First-principles data

1. calcium tin titanium oxide (CaSnTi2O6) (Pmm2, No. 25): DFT (PBEsol) atomic volume 12.9 A^3/atom